{"compound": "atomic Cl adsorbed on β-Si3N4(0001) with 6.0 NH2 and 6.0 NH per nm²", "system": "coverage 0.67 per nm²", "method": "RPBE-D3//r2SCAN+rVV10", "remark": "not checked against measurements; a self-trapped state could be lower; the gap nearly closes, so it's sensitive to the cell and method", "adsorbate binding energy Eb (more negative = stronger binding) [eV]": -1.62, "energy of adsorption from half an isolated Cl₂ molecule [eV]": -0.33}
{"compound": "C substituting for Si at the coincidence interface of tetragonal WSi2(110) with Si-terminated 3C-SiC(111)", "system": "0.71 nm² of interface per solute atom, surface cell ratio 4:9, relative rotation 0.2°, residual SiC strain -1.7% / -2.5%", "method": "PBEsol", "remark": "the same calculation in r2SCAN missed its lab check; an idealized interface, with no sites tried inside the SiC; a lower, rearranged form isn't counted", "Rice-Wang change in work of separation per solute atom, solute on the WSi₂ fracture surface (negative if embrittling) [eV]": -0.22}
{"compound": "0°-aligned MoS₂ bilayer undergoing interlayer slip from AbA-BcB to AbA-CaC stacking", "system": "biaxial strain ε = +4%, site order: bottom to top, uppercase = anion", "method": "r2SCAN+rVV10", "remark": "this method missed its lab check", "FK-model width of a shear domain boundary [nm]": 3.56}
{"compound": "bare NiSi(010), in the setting Pnma, whose b is the shortest axis", "system": "O atom (in CO; bonded to C) of reacted Mo(CO)6 (split into C5MoO5 (on Ni and Si) and CO (on Ni)), coverage 0.89 per nm²", "method": "r2SCAN on r2SCAN+rVV10 geometries", "remark": "the thin slab distorts; the surface is metastable, as it has a lower form; other products may be lower", "ground-state QTAIM charge of O [e]": -1.13, "q_Bader(O) with the core hole (hole charge included) [e]": -0.70, "increase in the adsorbate's Bader electron population with the core hole (an overestimate of the charge transfer)": 0.97}
{"compound": "a-Al₂O₃ (7.2 OH/nm²)", "system": "MoO2Cl2 adsorbed on a full inhibitor layer of CF3COOH (bound by CF3COOH + OH* → C2O2F3* + H2O; 3.6 per nm²), less one molecule per cell,, A = 1.11 nm², P = 10 Pa", "method": "transition-state theory on HSE06-D3(BJ)//r2SCAN+rVV10", "remark": "not checked against measurements; one patch of a glass that a learned potential made; the slab has a lower form; with estimated vibrations", "log10 of the equilibrium fractional coverage by the intact molecule at 400 °C, ignoring reactions": -5.5}
{"compound": "amorphous In-Ga oxide (In:Ga = 1:5)", "system": "Ga atom (neighbours O at 1.85, 1.88, 1.89 and 2.05 Å; nearest metal Ga at 2.71 Å; 1.48 Å from the defect) at an O vacancy (charge +1; the missing O was bonded to 3 Ga; nearest metals Ga at 1.5 Å, Ga at 1.9 Å, Ga at 2.1 Å, Ga at 3.2 Å and Ga at 3.5 Å)", "method": "r2SCAN", "remark": "a learned potential made the glass; this form is never the stable one in HSE06", "s-orbital spin population in the atom's PAW sphere [electrons]": 0.018, "l = 1 projected spin population in the atom's PAW augmentation sphere [electrons]": 0.023, "nd↑ − nd↓ in the atom's PAW sphere [electrons]": 0.015}
{"compound": "TS2 (Si–N hydrolysis by H2O, SiCN model cluster Si(NH₂)₃-N(CH₃)SiH₃, aqueous phase)", "system": "3 further explicit waters, in pure water, associative path; at this point: H transfer", "method": "B3LYP-D4/C-PCM", "Si–N_LG distance (LG: leaving group) [Å]": 1.924, "magnitude of the imaginary frequency ν‡ [cm-1]": 844}
{"compound": "gas-phase abstraction Ru(cymene)(chd) + H → Ru(cyclo[C(CH(CH3)2)CHCHC(CH2)CHCH])(chd) + H2", "system": "chd: 1,3-cyclohexadiene, cymene: p-cymene", "method": "ωB97M-V//ωB97X-D3(BJ)", "remark": "this method missed its lab check on activation energies", "enthalpy of the doublet transition state relative to the separated reactants at 298 K [kJ mol⁻¹]": 27.0}
{"compound": "Ir(111) slab with an Al(CH₃) adsorbate layer", "system": "periodic surface cell of 1.03 square nanometres", "method": "optB88-vdW//rev-vdW-DF2", "remark": "not checked against measurements; at best metastable in rev-vdW-DF2; a forced packing, past saturation", "average formation energy per adsorbate at a coverage of 12.6 nm⁻², relative to bulk Al and gas-phase CH₄ and H₂ [eV]": -0.25}
{"compound": "polar dissociation of an isolated HfCl₂(NH₂)₂ molecule to HfCl(NH₂)₂⁺ and Cl⁻ by electron impact", "method": "PBE0-D3(BJ)//ωB97X-D3(BJ)", "remark": "not checked against measurements", "0 K thermochemical limit for the reaction [eV]": 8.22}
{"compound": "dissociation of MoOI₂* into MoOI* and I* on Si-terminated hexagonal MoSi₂(101̄1)", "method": "harmonic transition-state theory on RPBE//rev-vdW-DF2", "remark": "the barrier may be too low, as DFT didn't follow the whole path", "base-10 logarithm of the forward reaction rate constant in s⁻¹ at 200 °C": 6.1, "base-10 logarithm of the forward reaction rate constant in s⁻¹ at 300 °C": 7.1, "base-10 logarithm of the forward reaction rate constant in s⁻¹ at 400 °C": 7.9}
{"compound": "interstitial hydrogen in amorphous indium zinc oxide (In:Zn = 1:3)", "system": "Zn–H–Zn bridge in charge state -1, bonds of 1.61 and 1.92 Å, min. H···O separation 2.67 Å", "method": "r2SCAN", "remark": "a learned potential made the glass; this method's wavenumbers just missed their lab check", "top harmonic frequency among the H vibrations [cm-1]": 1554, "Bader charge on H [e]": -0.43}
{"compound": "aluminum (100) surface, bare before adsorption, with 0.8 × 10¹⁴ F atoms/cm² adsorbed", "system": "in-plane supercell area: 1.27 nm2", "method": "r2SCAN+rVV10", "remark": "from a provisional projection", "mean ICOHP of the intact Al–Al back bonds before modification, for surface Al bonded to 1 F of the added atoms [eV]": -2.06, "mean ICOHP per intact Al–Al back bond in the modified surface, surface Al carrying 1 added F [eV]": -1.85}
{"compound": "a 4-atom Sn cluster on bare AlN(10-10)", "system": "lowest heaped or upright form", "method": "r2SCAN+rVV10", "shortest intracluster Sn–Sn distance [Å]": 2.77, "d_min to surface N [Å]": 2.22, "Q_Bader of the cluster [e]": -0.05, "μ_spin(cluster), Hirshfeld [Bohr magnetons]": 0.0, "binding energy of the cluster to the surface, relative to the free cluster in the same frozen geometry (positive if bound) [eV]": 4.89}
{"compound": "surface reaction SiH₃N(C(CH₃)(NCH₃))(CH₃)(ads) → Me-amd(ads) + SiH₃(ads) on δ-Ni₂Si(100) (Ni termination, b < a < c)", "system": "Me-amd: N,N'-dimethylacetamidinate", "method": "r2SCAN+rVV10//rev-vdW-DF2", "remark": "the same calculation in rev-vdW-DF2 missed its lab check; it probably has a faster way to split; only an estimate, as no saddle converged", "ETS − EIS, with the adsorbed reactant as initial state [eV]": 0.85, "TS energy vs. gas-phase reactant [eV]": -2.38}
{"compound": "6-atom In cluster on the Ru(0001) surface", "system": "most stable configuration found, no reaction with the surface", "method": "r2SCAN+rVV10", "remark": "this method missed its lab check; a larger cell may hold a lower, longer shape", "average binding energy per atom of the supported cluster, free-atom reference (positive = bound) [eV]": 3.70, "E_frag (4 + 2 atoms, fragments adsorbed) [eV]": 0.56, "E_frag (3 + 3 atoms, fragments adsorbed) [eV]": 0.41}
{"compound": "WN", "space_group": "Pm3̄m", "system": "interstitial Co (Coᵢ)", "method": "r2SCAN", "Bader charge on Co [e]": 1.13, "magnetic moment on the Co atom [Bohr magnetons]": 0.0, "V_rel [Å³]": 6.8, "nearest Co–N separation [Å]": 1.97}
{"compound": "layered Ruddlesden-Popper perovskite Sr₃Ti₂O₇", "system": "(001) film clamped to the lattice of LaNiO3, space group Ccce, the ideal Ruddlesden-Popper cell's axes a ≤ b, single domain at 0 K and fixed strain", "method": "LDA", "remark": "the same calculation in r2SCAN+rVV10 missed its lab check", "effective dielectric constant perpendicular to the film plane over a ±1 MV/cm field range": 32.8, "change in out-of-plane polarization from 0 to 1 MV/cm [μC/cm²]": 2.81, "energy density ∫E dP on charging to 1 MV/cm along the surface normal [J/cm³]": 1.41}
{"compound": "gas-phase reaction Zr(OtBu)4 + H2S → Zr(OtBu)3(SH) + tBuOH", "method": "PBE0-D3(BJ)", "imaginary frequency of the transition state (absolute value) [cm-1]": 788, "d(S-H) of the breaking bond in the transition state [Å]": 1.561, "d(Zr-O) of the breaking bond in the transition state [Å]": 2.095, "transition-state O-H bond length (bond being formed) [Å]": 1.291, "transition-state Zr-S bond length (bond being formed) [Å]": 2.959}
{"compound": "isolated W adatom on Cu(110)", "method": "transition-state theory on r2SCAN+rVV10", "remark": "this method missed its lab check on barriers; the adatom is metastable, as it's lower once it enters or rearranges the surface; functionals disagree on its spin", "hopping rate per path in the second easiest direction at 25 °C [s⁻¹]": 2e-17, "hopping rate per path in the second easiest direction at 100 °C [s⁻¹]": 1.5e-11, "hopping rate per path in the second easiest direction at 250 °C [s⁻¹]": 7.2e-05, "hopping rate per path in the second easiest direction at 400 °C [s⁻¹]": 0.37}
{"compound": "an adlayer of atomic N on Si-terminated C49-TiSi2(021) (axes a < c < b)", "system": "1.36 nm² cell", "method": "r2SCAN+rVV10//rev-vdW-DF2", "remark": "not checked against measurements; the surface itself rearranges; lies above a mixture of thinner and denser layers in rev-vdW-DF2", "average formation energy per adsorbate with respect to N₂ gas, 7.4 adsorbates/nm² [eV]": -1.14, "average formation energy per adsorbate with respect to N₂ gas, 11.1 adsorbates/nm² [eV]": -1.07}
{"compound": "anatase TiO₂:Y,Ta (1 Y and 1 Ta at Ti sites, 8-formula-unit cell)", "system": "lowest-energy config. found, stress σ = 0, s.g. P1", "method": "r2SCAN+rVV10", "remark": "not checked against measurements", "O character of the VBM": 0.97, "Ti character of the CBM": 0.92, "Ta character of the CBM": 0.05}
{"compound": "monoclinic (P21/c) ZrO2 with uncompensated vacancies on 4.69% of the O sites", "system": "stress-free, Zr32O61 cell", "method": "r2SCAN+rVV10", "average Born effective charge of Zr [e]": 5.15, "average Born effective charge of O [e]": -2.70}
{"compound": "an isolated pair of neutral Ar and W atoms", "system": "lowest electronic state found, relative to the separate atoms", "method": "scalar-relativistic r2SCAN", "remark": "not checked against measurements; lacks spin-orbit coupling, which matters here", "interaction energy at a separation of 1 Å [eV]": 142.5, "interaction energy at a separation of 1.1 Å [eV]": 93.05, "interaction energy at a separation of 1.2 Å [eV]": 62.05, "interaction energy at a separation of 1.3 Å [eV]": 41.72, "interaction energy at a separation of 1.4 Å [eV]": 28.01, "interaction energy at a separation of 1.5 Å [eV]": 18.84}